With r2SCAN meta-GGA, we obtain for Cs4NiPtSb4 (space group No. 12) a formation energy of -0.5 eV per atom.
With r2SCAN+D4, we obtain for sulfur tetrafluoride (SF4) (space group No. 217) a volume of 15 Å³ per atom.
With HSE06 hybrid DFT, we obtain for CsNbW2Se6 (space group P-62m) a calculated band gap of 1.6 eV.
With r2SCAN+rVV10, we obtain for LiFe(PO4)(OH) (space group P-1) a net magnetic moment of 0.0 μB per atom.
Calculations on VClF2 (space group No. 136) with a test of r2SCAN's magnetic order (no splitting calculated) yield a mean altermagnetic splitting in HSE06 of 0.000 eV.
With r2SCAN meta-GGA, we obtain for ZnIn2SnN4 (space group No. 6) a formation energy of 0.0 eV per atom.
With r2SCAN meta-GGA, we obtain for KBa2Mn2Bi5 (space group Ama2) a largest atomic moment of 4.35 μB, a magnetisation of 0.00 T, a size of the spin polarisation at Fermi level of 3 % and a lead of parallel spins over the best other order of -233 meV per magnetic atom.
Calculations on NaAlC4 (space group No. 134) with r2SCAN meta-GGA yield a formation energy of 0.3 eV per atom.
Calculations on LiMoF4 (space group I41md) with r2SCAN+U yield a net magnetic moment of 0.0 μB per atom.
With r2SCAN meta-GGA, we obtain for RbFe2S3 (space group Cmcm) a calculated band gap of 1.4 eV.
With r2SCAN+rVV10, we obtain for Rb9Cr2P4H5 (space group No. 12) a density of 2.94 g/cm³ and a cohesive energy of 2.39 eV/atom.
With r2SCAN+rVV10, we obtain for SrHf2O4F2 (space group No. 15) a density of 8.04 g/cm³, an energy above competing phases of 83 meV/atom and a cohesive energy of 7.09 eV/atom.